First-principles data

- a-HfO₂ (initially 6.7 OH/nm²) with 3.3 OH/nm² replaced by F, 1.20 nm² cell: r2SCAN+rVV10 (remark: a rebuilt layer, which a real surface needn't reach; one patch of a glass that a learned potential made) q_Hf from Bader analysis before modification, averaged over surface Hf that will bond to 2 added F 2.74 e, mean net atomic charge (Bader) after modification, surface Hf with 2 added F neighbors 2.78 e, pre-modification average Hf–O back-bond distance (bonds that remain unbroken) at surface Hf sites that bind 2 added F 2.099 Å, mean Hf–O back-bond length after modification, intact back bonds of surface Hf bonded to 2 added F 2.093 Å
- Al(110) surface carrying 8.9 adsorbed fluorine atoms per nm², with no termination before adsorption, 0.90 nm² cell: r2SCAN+rVV10 (remark: a rebuilt layer, which a real surface needn't reach) q_Al from Bader analysis before modification, averaged over surface Al that will bond to 1 added F -0.07 e, mean net atomic charge (Bader) after modification, surface Al with 1 added F neighbors 0.39 e, d_bb(Al–Al), mean over intact back bonds, before modification, surface Al bonded to 1 added F 2.787 Å, average backbond length to Al after the modification for surface Al bound to 1 of the added F (intact backbonds only) 2.789 Å
- initially bare a-InGaZnO₄ with 3.4 HBr adsorbed per nm², 1.16 nm² cell: r2SCAN+rVV10 (remark: a rebuilt layer, which a real surface needn't reach; one patch of a glass that a learned potential made) q_O from Bader analysis before modification, averaged over surface O that will bond to 1 added H -1.24 e, mean net atomic charge (Bader) after modification, surface O with 1 added H neighbors -1.26 e, mean length of the intact back bonds to Ga, In, Zn before the modification (surface O bonded to 1 H of the added atoms) 1.891 Å, mean length of the intact back bonds to Ga, In, Zn after the modification (surface O bonded to 1 H of the added atoms) 1.993 Å
- Cl-substituted anatase TiO₂(101), with 5.2 O/nm² of the initially bare surface replaced by 2 Cl per O, 1.16 nm² cell: r2SCAN+rVV10 q_Ti from Bader analysis before modification, averaged over surface Ti that will bond to 1 added Cl 2.34 e, mean net atomic charge (Bader) after modification, surface Ti with 1 added Cl neighbors 2.32 e, pre-modification average Ti–O back-bond distance (bonds that remain unbroken) at surface Ti sites that bind 1 added Cl 1.999 Å, mean Ti–O back-bond length after modification, intact back bonds of surface Ti bonded to 1 added Cl 1.927 Å